beta-trisilicon tetranitride, carbon-aluminum pair (C_Si–Al_Si), spin magnetic moments of 1 and 0 μB in charge states 0 and -1, respectively, metastable in charge state -1 by HISS + one-dimensional multiphonon theory with HSE06 coupling (remark: from an extrapolated curve; other routes probably dominate; such values missed their lab check badly, and real capture can be far faster) -> direct non-radiative multiphonon capture cross-section for holes at room temperature, defect initially in charge state -1 2.8e-16 cm²
alpha-aluminium oxide, gold at the aluminum position, total magnetization (μB): 1 for q = -1, 0 for q = -2 by r2SCAN + one-dimensional multiphonon theory with HSE06 coupling (remark: the carrier changes its orbital on the way; from an extrapolated curve; other routes probably dominate; such values missed their lab check badly, and real capture can be far faster) -> direct non-radiative multiphonon capture cross-section for holes at room temperature, defect initially in charge state -2 4.9e-22 cm²
4H-carborundum, vacancy-scandium pair (Vac_Si–Sc_Si), kk configuration on Si sites, total magnetic moment 1 μ_B for q = 0 and 2 μ_B for q = -1 by DD-r2SCAN + one-dimensional multiphonon theory with HSE06 coupling (remark: the same atoms are lower as another defect; the spin is unsure; may be a broken-symmetry spin state; from an extrapolated curve; other routes probably dominate; such values missed their lab check badly, and real capture can be far faster) -> direct non-radiative multiphonon capture cross-section for holes at room temperature, defect initially in charge state -1 4.7e-16 cm²
anatase titanium(IV) oxide (I41/amd), nitrogen at the oxygen position, spin magnetic moments of 2 and 1 μB in charge states +3 and +2, respectively, metastable in charge state +2 by r2SCAN + one-dimensional multiphonon theory with HSE06 coupling (remark: one charge is never the lowest (negative U); such values missed their lab check badly, and real capture can be far faster) -> electron-capture cross section of the +3 charge state at room temperature, direct multiphonon process 2.9e-14 cm²
HfZrO4 (Pc), vacancy of O next to a vacancy of Zr, on the O site with 2 Hf + 1 Zr neighbours at a mean 2.11 Å, net spin 0 μB at charge +2 and 1 μB at charge +1, in a metastable form at charge +2 by HISS + one-dimensional multiphonon theory with HSE06 coupling (remark: a lower electronic state was found; one vibration describes it poorly; the host also self-traps holes; such values missed their lab check badly, and real capture can be far faster) -> direct non-radiative multiphonon capture cross-section for holes at room temperature, defect initially in charge state +1 2.4e-23 cm²
monoclinic hafnium dioxide, vacancy-magnesium pair (Vac_O–Mg_Hf), 3-fold Hf-coordinated O site, mean distance 2.08 Å, total magnetic moment 1 μB for q = -1 and 0 μB for q = -2, metastable configuration for q = -2 by HISS + one-dimensional multiphonon theory with HSE06 coupling (remark: such values missed their lab check badly, and real capture can be far faster) -> electron-capture cross section of the -1 charge state at room temperature, direct multiphonon process 2.2e-17 cm²
wurtzite AlN (P63mc), Ca on Al's site next to a vacancy of Al, net spin 0 μB at charge 0 and 1 μB at charge -1 by r2SCAN + one-dimensional multiphonon theory with HSE06 coupling (remark: a lower electronic state was found; the spin is unsure; other routes probably dominate; such values missed their lab check badly, and real capture can be far faster) -> direct non-radiative multiphonon capture cross-section for holes at room temperature, defect initially in charge state -1 1.6e-17 cm²
wurtzite ZnO (P63mc), Cu on Zn's site next to a vacancy of O, net spin 1 μB at charge 0 and 0 μB at charge -1 by HSE06 + one-dimensional multiphonon theory (remark: one charge is never the lowest (negative U); the carrier changes its orbital on the way; from an extrapolated curve; other routes probably dominate; such values missed their lab check badly, and real capture can be far faster) -> direct non-radiative multiphonon capture cross-section for holes at room temperature, defect initially in charge state -1 6.9e-17 cm², direct non-radiative multiphonon capture cross-section for holes at 150 K, defect initially in charge state -1 2.4e-17 cm², direct non-radiative multiphonon capture cross-section for holes at 450 K, defect initially in charge state -1 1.7e-16 cm², Cp (300 K, direct multiphonon capture, defect charge q = -1 before capture) 6.1e-10 cm³/s, local Arrhenius activation energy of the cross-section for capturing a hole at charge -1, near 300 K 0.05 eV
bixbyite indium sesquioxide (Ia-3), silver at the indium position, In site with 6 O ligands, mean bond length 2.18 Å, net spin moment 0 μB when the charge is +2 and 1 μB when it is +1 by DD-r2SCAN + one-dimensional multiphonon theory with HSE06 coupling (remark: a lower electronic state was found; the host also self-traps holes; the repulsion is overstated; such values missed their lab check badly, and real capture can be far faster) -> direct non-radiative multiphonon capture cross-section for holes at room temperature, defect initially in charge state +1 4e-21 cm²
monoclinic ZrO2 (P21/c), Ni on Zr's site, net spin 2 μB at charge +2 and 1 μB at charge +1, in a metastable form at charge +2 by HSE06 + one-dimensional multiphonon theory (remark: the same atoms are lower as another defect; the host also self-traps holes; from an extrapolated curve; such values missed their lab check badly, and real capture can be far faster) -> direct non-radiative multiphonon capture cross-section for holes at room temperature, defect initially in charge state +1 1.9e-18 cm², direct non-radiative multiphonon capture cross-section for holes at 150 K, defect initially in charge state +1 3.2e-20 cm², direct non-radiative multiphonon capture cross-section for holes at 450 K, defect initially in charge state +1 1.4e-17 cm², Cp (300 K, direct multiphonon capture, defect charge q = +1 before capture) 1.2e-11 cm³/s, local Arrhenius activation energy of the cross-section for capturing a hole at charge +1, near 300 K 0.14 eV
InGaZnO4 (P2/m), W on In's site next to interstitial O, with its cations ordered, on the In site with 6 O neighbours at a mean 2.19 Å, net spin 1 μB at charge +2 and 0 μB at charge +1, in a metastable form at charge +2 by DD-r2SCAN + one-dimensional multiphonon theory with HSE06 coupling (remark: one charge is never the lowest (negative U); the carrier changes its orbital on the way; from an extrapolated curve; other routes probably dominate; such values missed their lab check badly, and real capture can be far faster) -> direct non-radiative multiphonon capture cross-section for holes at room temperature, defect initially in charge state +1 1.1e-19 cm²
gallium mononitride, lithium-boron pair (Li_Ga–B_Ga), spin magnetic moments of 1 and 0 μB in charge states +1 and 0, respectively, metastable in charge state 0 by HSE06 + one-dimensional multiphonon theory (remark: the same atoms are lower as another defect; other routes probably dominate; such values missed their lab check badly, and real capture can be far faster) -> electron-capture cross section of the +1 charge state at room temperature, direct multiphonon process 3.4e-17 cm², electron-capture cross section of the +1 charge state at 150 K, direct multiphonon process 2.9e-17 cm², electron-capture cross section of the +1 charge state at 450 K, direct multiphonon process 4.3e-17 cm², direct multiphonon electron capture coefficient at room temperature for the defect in charge state +1 8.9e-10 cm³/s, apparent activation energy for thermally activated electron capture, from σn(T) near 300 K, capture at charge +1 0.01 eV
β-gallia, vacancy-zirconium pair (Vac_O–Zr_Ga), mean bond lengths 2.00 Å to the 6 O neighbours of the Ga site and 1.87 Å to the 3 Ga neighbours of the O site, net magnetization 0 μB at charge +1 and 1 μB at charge 0 by r2SCAN + one-dimensional multiphonon theory with HSE06 coupling (remark: the pair isn't bound at some charges; one charge would lose its carrier to a band; other routes probably dominate; such values missed their lab check badly, and real capture can be far faster) -> electron-capture cross section of the +1 charge state at room temperature, direct multiphonon process 2.3e-24 cm²
BN (F-43m), Mn on B's site, net spin 4 μB at charge 0 and 5 μB at charge -1 by r2SCAN + one-dimensional multiphonon theory with HSE06 coupling (remark: from an extrapolated curve; other routes probably dominate; such values missed their lab check badly, and real capture can be far faster) -> direct non-radiative multiphonon capture cross-section for holes at room temperature, defect initially in charge state -1 5.2e-22 cm²